First-principles data

RPBE run on S at the Rh(111)/TaN(0001) coincidence interface with N-terminated WC-type TaN, one impurity atom per 1.00 nm², near-coincidence match of 16:13 surface cells, in-plane rotation 13.9°, misfit accommodated by straining TaN 1.5% and 1.5% (remark: not checked against measurements; an idealized interface, with no sites tried inside the TaN) finished: ΔE_seg for the most stable segregation site, bulk Rh substitutional reference (negative = attractive) = -1.36 eV
PBEsol ΔSCF on r2SCAN geometries run on zircon-type HfSiO4, Ge substitutional on Hf, charge -2, atom: Si with 4 O at 1.60 to 1.64 Å, 3.0 Å from the defect (remark: such values missed their lab check; the frozen core may make Si's shifts 10 to 20% too large) finished: Si 2p core-electron binding energy shift (ΔCEBE) relative to the pristine lattice = -0.89 eV
RPBE-D3//r2SCAN+rVV10 run on F2 on the Si(100)-(2×1):F surface, one F on every dimer atom, adsorbed as the whole molecule, 0.85 per square nanometre (remark: not checked against measurements; at best metastable, as a reacted form is lower in r2SCAN+rVV10) finished: binding energy to the surface (negative if bound) = -0.05 eV
r2SCAN+rVV10 run on bare AlN(11-20) surface, reaction Ge (adatom) + Al (top layer) → Ge (top layer) + Al (adatom) (incorporation of an adatom), slab model with a 1.07 nm² lateral cell finished: mean bond length ⟨d(Ge–host)⟩ in the adatom configuration = 2.46 Å, d_avg(Ge–host) for the bonds of top-layer Ge = 2.10 Å
scalar-relativistic r2SCAN run on isolated neutral Pd–Hf atom pair, energetically lowest electronic state obtained finished: E(HOMO) at a distance of 0.35 Å = -3.61 eV, E(HOMO) at a distance of 0.4 Å = -3.29 eV, E(HOMO) at a distance of 0.45 Å = -3.76 eV, E(HOMO) at a distance of 0.5 Å = -3.67 eV, E(HOMO) at a distance of 0.6 Å = -2.83 eV, E(HOMO) at a distance of 0.7 Å = -4.00 eV
ωB97M-V/SMD//B3LYP-D4 run on first transition state in the aqueous cleavage of the Si-O bond of Si(CH3)(OH)2-OSiH3 (a cluster model of a low-k organosilicate) by water (helped by H3PO4), 3 further explicit waters, etchant at 1 mol/L, associative path; at this point: Si-O forms finished: Wiberg bond index (WBI) for the Si-O bond to the departing group = 0.60, IAO partial charge of the central Si = 1.77 e, IAO charge on the leaving O = -1.00 e, Wiberg bond index of the forming Si–O bond = 0.22
DD-r2SCAN run on monoclinic InGaZnO4 (space group P2/m), N substitutional on O neighboring a Sn substitutional on In, cations ordered, energetically most favourable configuration at each charge (remark: the pair may not be bound; the supercell may bias an open shell's anisotropy; not checked against measurements) finished: gradient of formation energy against tensile biaxial strain, (001) plane, charge +1, p-type limit (EF at VBM) = 99 meV/%, strain sensitivity of the charged-state formation energy at the VBM, q = +1, uniaxial tensile stress along [100], signed per unit tensile strain = 13 meV/%
r2SCAN+rVV10 run on amorphous HfO2 with 6.7 OH per nm², (ethylcyclopentadienyl)(pyrrolyl)ruthenium adsorbed, 1.19 nm² cell (remark: not checked against measurements; one patch of a glass that a learned potential made) finished: non-dissociative adsorption energy (negative if bound) = -1.89 eV
ωB97M-V/SMD//B3LYP-D4 with 12 explicit outer waters and a learned potential's vibrations run on aqueous conversion of [RuOF5]⁻ (octahedral, singlet) to [RuOF5]⁻ (octahedral, triplet) (remark: not checked against measurements; unsure by about 10 kJ/mol; a closed shell was kept, though an open one is lower) finished: ΔG°(25 °C) = 31.0 kJ/mol
hybrid DFT (HSE06) run on monoclinic ZrO2, N substitutional on O neighboring a H interstitial, most favourable atomic arrangement for each defect charge (remark: the pair may not be bound; its two charges lie on unlike sites or axes; not checked against measurements) finished: ε(0/−2) − Ev = 4.50 eV, pressure coefficient of the (0/-2) transition level relative to the valence band maximum = 10 meV/GPa, pressure coefficient of the (0/-2) transition level relative to the conduction band, as depth below the CBM = -14 meV/GPa
r2SCAN-D4//ωB97X-D3(BJ) run on O atom elimination from NbO(OH) upon gas-phase electron capture to leave the Nb(OH)⁻ anion (remark: not checked against measurements) finished: 0 K thermochemical threshold energy = 7.00 eV
ωB97M-V//r2SCAN+rVV10 run on Zr(NEtMe)4 adsorbed on Si0.5Ge0.5(100)-(2×1), with one H on each dimer atom, coverage 0.41 per nm², intact (remark: not checked against measurements; one random arrangement of the alloy) finished: binding energy to the surface (negative if bound) = -0.92 eV